- ordered Sn<sub>0.5</sub>Ge<sub>0.5</sub>C, free-standing 2D crystal: PET-OMat-S (machine-learned potential) average in-plane Young's modulus of the sheet 114.7 N/m
- tetragonal MoNW(110) (space group I4<sub>1</sub>md), film 7.5 angstroms in thickness: r²SCAN N(E) within ~0.2 eV of E<sub>F</sub> 0.521 states/eV per atom